DFT results

r2SCAN+rVV10 and r2SCAN predicts that Al5 Cu1 Te8 (space group C2) has a strongest Raman line of 105 cm-1, a strongest Raman line percent of area of 35, a strongest Raman line efficiency of 3500 ×10⁻⁹ per cm per sr, a total Raman efficiency of 9900 ×10⁻⁹ per cm per sr and a mean electronic permittivity of 7.73.
HSE06 with spin–orbit coupling gives holes in Sr2AlNbO6 (space group Fm-3m) a Seebeck coefficient at 300 K (doping 1e+18 per cm³) of 705 μV/K, a Seebeck coefficient at 300 K (doping 1e+19 per cm³) of 507 μV/K, a Seebeck coefficient at 300 K (doping 1e+20 per cm³) of 313 μV/K and a Seebeck coefficient at 300 K (doping 1e+21 per cm³) of 141 μV/K.
HSE06 with spin–orbit coupling gives electron carriers in B1 Co1 W1 (space group Pnma) a highest power factor over relaxation time (300 K) of 0.79 ×10¹⁰ W/(m K² s), a highest power factor over relaxation time (600 K) of 2.2 ×10¹⁰ W/(m K² s) and a highest power factor over relaxation time (900 K) of 2.6 ×10¹⁰ W/(m K² s).
r2SCAN gives Mg1 Mn1 Mo2 N4 (space group P2/c) (temperature: 600 K) a cubic forces at classical thermal displacements percent of harmonic of 14, a four phonon percent of heat carrying phonons scattering of 18 and a tunnelling percent of conductivity of 4.